DD-RSH-CAM gives orthorhombic MgCaTe2 (Cmcm, No. 63) a calculated E_g^dir of 2.577 eV. PET-OMAD-S+D3(BJ) (machine-learned potential) predicts that triclinic InPS3Se (P1, No. 1) (+1.5% uniaxial strain along [001]) has an E(ε) − E(0) of 0.617 meV per atom and a uniaxial stress (+ tensile, − compressive) of 0.579 GPa. r²SCAN predicts that rhombohedral Hf2BiNaO6 (R3, No. 146) has a harmonic mean of the directional hole effective masses of 2.890 mₑ. revM11 predicts that tetragonal Al4P2AsSb (I-42m, No. 121) has a calculated band-gap energy of 5.7 eV. SCAN gives rhombohedral CdMgSeTe (R3m, No. 160) a calculated E_g^dir of 1.401 eV. HSE06+D3 gives Bi2STeCl2 (P3m1) (-1% uniaxial strain along [0001]) a volume of 31 Å^3/atom. Hartree-Fock+SOC predicts that monoclinic GaCa2SbO6 (C2/m, No. 12) (remark: without LO-TO splitting) has a top zone-centre optical mode of 889 cm^-1. GGA-PBEsol gives trigonal Al2Pt2LuMg (P-3m1, No. 164) a volume of 17 Å^3/atom. EAM (force field) gives tetragonal AgPd2Zr (I4/mmm, No. 139) a stiffness matrix element C44 of 61.85 GPa, a Poisson's ratio ν_H in the Hill approximation of 0.401, a longitudinal sound velocity v_l (polycrystalline) of 4.353 km s⁻¹, a S-wave velocity of the polycrystalline material of 1.769 km s⁻¹ and a θ_D from elastic constants of 229.5 K. HSE predicts that triclinic Ag2SrSiSSe3 (P1, No. 1) has a calculated band-gap energy of 1.2 eV. sX-LDA gives tetragonal La2Mg3Ba (P4/mmm, No. 123) a calculated band-gap energy of 0.0 eV. GGA-PBEsol predicts that cubic TiZrRa2O6 (Fm-3m, No. 225) has a θ_D from elastic constants of 487.7 K. GGA-PBEsol predicts that cubic CaRaBaTeO6 (F-43m, No. 216) has a volume of 15 Å^3/atom. HSE predicts that CaPd2Ga3 (P6/mmm) (remark: doubtful: it includes the strain energy of another functional's geometry) has a formation energy from the elements of -0.8 eV/atom. HSE predicts that cubic Au4NaCs3 (Pm-3m, No. 221) has a calculated band-gap energy of 1.4 eV. HSE gives orthorhombic VWSiGe3 (Amm2, No. 38) (remark: doubtful: it includes the strain energy of another functional's geometry) a formation energy from the elements of -0.1 eV/atom. r²SCAN gives tetragonal Pt2VNb (P4/mmm, No. 123) a formation energy from the elements of -0.7 eV/atom. GGA-PBEsol predicts that monoclinic Al3GaIn2As4Sb2 (Cm, No. 8) has a volume of 27 Å^3/atom. GGA-PBEsol gives hexagonal Sc2SbTe (P-6m2, No. 187) a density of states N(E) averaged over approximately E_F ± 0.2 eV of 0.502 states/eV per atom, an average band velocity magnitude at E_F of 4.267 10⁵ m/s, a Voigt–Reuss–Hill shear modulus of 41.37 GPa, a VRH Young's modulus of 103.8 GPa, a stiffness matrix element C11 of 105.1 GPa and a stiffness matrix element C12 of 43.62 GPa. r²SCAN gives Ta5MoCN5 (P3m1) a volume of 11 Å^3/atom. GGA-PBEsol gives cubic FeZrBa2O6 (Fm-3m, No. 225) (remark: doubtful; without LO-TO splitting) a top zone-centre optical mode of 738 cm^-1. HSE predicts that monoclinic SnIrTe (P21/c, No. 14) (-4.5% biaxial strain in the (001) plane, other dimensions held) has a calculated band-gap energy of 0.5 eV. TM predicts that orthorhombic GaHg2CsSe4 (I222, No. 23) has a volume of 31 Å^3/atom. SOGGA gives rhombohedral InV3O6 (R3, No. 146) a volume of 10 Å^3/atom.